DFT results

* bridged organosilica glass (SiCOH) with 25% CH<sub>2</sub> and 75% O bridges (simulated as Si<sub>32</sub>C<sub>16</sub>O<sub>48</sub>H<sub>32</sub>), reaction Si-C + CH3OH → Si-OCH3 + H-C of one molecule with one Si-C bond, at one 1.85 Å bond picked as typical, with the attacked Si bonded to 2 O and 2 C, and the leaving C to 2 H and 2 Si at angles of 109°, 109° and 110° to the bond: transition-state theory on r2SCAN+rVV10 (remark: not checked against measurements; the glass is a bond-switching model; no tunnelling or back reaction) log10 of the prefactor in s⁻¹ (including the zero-point term, 25 °C) 14.5, log10 of the rate constant in s⁻¹ (once the molecule is beside the bond, 400 °C) -1.7, log10 of the rate per bond in s⁻¹ (in equilibrium with the gas at 1 bar, 400 °C) -9.9, log10 of the prefactor in s⁻¹ (including the zero-point term, 400 °C) 13.2, log10 of the rate constant in s⁻¹ (once the molecule is beside the bond, 900 °C) 4.2, log10 of the rate per bond in s⁻¹ (in equilibrium with the gas at 1 bar, 900 °C) -4.0
* BSG dielectric containing four boron atoms per 15 silicon atoms (represented by Si<sub>30</sub>B<sub>8</sub>O<sub>72</sub>), reaction B-O + H2 → B-H + H-O of one molecule with one B-O bond, at one 1.37 Å bond picked for a low transition state, with the attacked B bonded to 3 O, and the leaving O to 1 B and 1 Si at an angle of 124° to the bond: transition-state theory on r2SCAN+rVV10 (remark: not checked against measurements; the glass is a bond-switching model; no tunnelling or back reaction) log10 of the prefactor in s⁻¹ (including the zero-point term, 900 °C) 10.8
* amorphous hydrogenated silicon carbide (a-SiC:H) containing 42 at.% hydrogen (Si<sub>40</sub>C<sub>44</sub>H<sub>60</sub> model), reaction Si-H + CH3OH → Si-OCH3 + H2 of one molecule with one Si-H bond, at one 1.5 Å bond picked for a low transition state and for a low product, with the attacked Si bonded to 1 H and 3 C, and the leaving H to 1 Si: transition-state theory on r2SCAN+rVV10 (remark: not checked against measurements; the glass is a bond-switching model; no tunnelling or back reaction) log10 of the prefactor in s⁻¹ (including the zero-point term, 900 °C) 13.2
* a-SiOCN (11 at.% H, Si<sub>40</sub>O<sub>40</sub>N<sub>18</sub>C<sub>10</sub>H<sub>14</sub> supercell), reaction Si-C + H2S → Si-SH + H-C of one molecule with one Si-C bond, at one 1.88 Å bond picked as typical, with the attacked Si bonded to 2 O, 1 N and 1 C, and the leaving C to 2 H and 2 Si at angles of 106°, 106° and 129° to the bond: transition-state theory on r2SCAN+rVV10 (remark: not checked against measurements; the glass is a bond-switching model; no tunnelling or back reaction) log10 of the prefactor in s⁻¹ (including the zero-point term, 25 °C) 14.6, log10 of the rate constant in s⁻¹ (once the molecule is beside the bond, 400 °C) -1.1, log10 of the rate per bond in s⁻¹ (in equilibrium with the gas at 1 bar, 400 °C) -13.1, log10 of the prefactor in s⁻¹ (including the zero-point term, 400 °C) 13.7, log10 of the rate constant in s⁻¹ (once the molecule is beside the bond, 900 °C) 4.9, log10 of the rate per bond in s⁻¹ (in equilibrium with the gas at 1 bar, 900 °C) -5.2
* non-crystalline silicon oxycarbide containing 9 atom % C but no H (simulation cell Si<sub>42</sub>C<sub>10</sub>O<sub>64</sub>), reaction Si-C + H2S → Si-SH + H-C of one molecule with one Si-C bond, at one 1.89 Å bond picked as typical, with the attacked Si bonded to 2 O and 2 C, and the leaving C to 4 Si at angles of 82°, 112° and 120° to the bond: transition-state theory on r2SCAN+rVV10 (remark: not checked against measurements; the glass is a bond-switching model; no tunnelling or back reaction) log10 of the prefactor in s⁻¹ (including the zero-point term, 900 °C) 10.6
* non-crystalline TeO<sub>2</sub>, reaction Te-O + H2O → Te-OH + H-O of one molecule with one Te-O bond, at one 2.02 Å bond picked as typical, with the attacked Te bonded to 4 O, and the leaving O to 2 Te at an angle of 119° to the bond: transition-state theory on r2SCAN+rVV10 (remark: not checked against measurements; a learned potential made the glass; the attacked bond doesn't fully break; no tunnelling or back reaction) log10 of the prefactor in s⁻¹ (including the zero-point term, 25 °C) 14.7, log10 of the rate constant in s⁻¹ (once the molecule is beside the bond, 400 °C) 7.6, log10 of the rate per bond in s⁻¹ (in equilibrium with the gas at 1 bar, 400 °C) -1.5, log10 of the prefactor in s⁻¹ (including the zero-point term, 400 °C) 13.9, log10 of the rate constant in s⁻¹ (once the molecule is beside the bond, 900 °C) 10.0, log10 of the rate per bond in s⁻¹ (in equilibrium with the gas at 1 bar, 900 °C) 1.2
* hydrogenated amorphous carbon (a-C:H, 36 at.% H, C<sub>96</sub>H<sub>54</sub> cell), reaction C=C + HBr → C(Br)-CH of one molecule with one C=C bond, at one 1.34 Å bond picked as typical, with the attacked C bonded to 1 H and 2 C, and the double bond's other C to 3 C at angles of 114° and 123° to the bond: transition-state theory on r2SCAN+rVV10 (remark: not checked against measurements; the glass is a bond-switching model; other bonds change too; the highest of 2 saddles; the molecule is no longer intact at the start; no tunnelling or back reaction) log10 of the prefactor in s⁻¹ (including the zero-point term, 25 °C) 12.2, log10 of the prefactor in s⁻¹ (including the zero-point term, 400 °C) 12.3, log10 of the prefactor in s⁻¹ (including the zero-point term, 900 °C) 12.4
* organosilicate glass (SiCOH) in porous form (methyl:Si = 2:3, cell formula Si<sub>27</sub>C<sub>18</sub>O<sub>45</sub>H<sub>54</sub>), reaction Si-CH3 + H2S → Si-SH + CH4 of one molecule with one Si-CH3 bond, at one 1.84 Å bond picked as typical, with the attacked Si bonded to O at 1.62, O at 1.62, O at 1.64 and C at 1.84 Å, and the leaving C to H at 1.09, H at 1.09, H at 1.09 and Si at 1.84 Å at angles of 111°, 111° and 111° to the bond: transition-state theory on r2SCAN+rVV10 (remark: not checked against measurements; the glass is a bond-switching model; no tunnelling or back reaction) log10 of the prefactor in s⁻¹ (including the zero-point term, 25 °C) 12.7, log10 of the rate constant in s⁻¹ (once the molecule is beside the bond, 400 °C) -7.2, log10 of the rate per bond in s⁻¹ (in equilibrium with the gas at 1 bar, 400 °C) -11.6, log10 of the prefactor in s⁻¹ (including the zero-point term, 400 °C) 12.1, log10 of the rate constant in s⁻¹ (once the molecule is beside the bond, 900 °C) 0.9, log10 of the rate per bond in s⁻¹ (in equilibrium with the gas at 1 bar, 900 °C) -4.2
* low-density SiO<sub>2</sub> glass, reaction Si-O + HCl → Si-Cl + H-O of one molecule with one Si-O bond, at one 1.62 Å bond picked for a low transition state, with the attacked Si bonded to 4 O, and the leaving O to 2 Si at an angle of 129° to the bond: transition-state theory on r2SCAN+rVV10 (remark: not checked against measurements; the glass is a bond-switching model; the attacked bond doesn't fully break; no tunnelling or back reaction) log10 of the prefactor in s⁻¹ (including the zero-point term, 25 °C) 12.3, log10 of the rate constant in s⁻¹ (once the molecule is beside the bond, 400 °C) 4.7, log10 of the rate per bond in s⁻¹ (in equilibrium with the gas at 1 bar, 400 °C) 0.8, log10 of the prefactor in s⁻¹ (including the zero-point term, 400 °C) 11.8, log10 of the rate constant in s⁻¹ (once the molecule is beside the bond, 900 °C) 7.5, log10 of the rate per bond in s⁻¹ (in equilibrium with the gas at 1 bar, 900 °C) 2.9